DFT results

Q: What does ωB97M-V//ωB97X-D3(BJ) give for the gas-phase dissociation SiCpF2⁻ (rearranged) → SiCpF + F⁻ (remark: not checked against measurements)?
A: The dissociation energy at 0 K is 3.16 eV.

Task: estimate the RPBE//rev-vdW-DF2 result for the reaction TiCpN* → Ti(Cp)* + N* on N/Ti-terminated TiN(100).
Answer: activation barrier from the adsorbed reactant 2.80 eV

Q: What does DFT (r2SCAN) give for a Si dangling bond (backed by three Si, a model of the Pb1 centre) near the interface of Si(001)/Si4O5N2 system (1.0 Å into the Si from interface 2, total charge -1, reaction: Si-H → bare Si + H in a nearby bond) (remark: one path at one site in one model; the products have a lower arrangement; a carrier stays in the bands, so the reacting atoms have another charge; only H's modes are counted, with one too many at the saddle; the same calculation in HSE06 missed its lab check)?
A: The zero-point correction to the forward barrier (with hydrogen) is -0.060 eV, the zero-point correction to the forward barrier (with deuterium) is -0.042 eV, the zero-point correction to the reverse barrier (with hydrogen) is -0.065 eV, the zero-point correction to the reverse barrier (with deuterium) is -0.046 eV, the zero-point correction to the reaction energy (with hydrogen) is 0.005 eV and the zero-point correction to the reaction energy (with deuterium) is 0.004 eV.

Task: estimate the r2SCAN+rVV10 result for bis(ethylcyclopentadienyl)ruthenium adsorbed on amorphous InGaZnO4 surface with an OH density of 6.9 nm⁻² (supercell area of 1.16 nm²) (remark: not checked against measurements; crowded by its periodic images; one patch of a glass that a learned potential made; the slab has a lower form).
Answer: molecular adsorption energy (negative if bound) -1.30 eV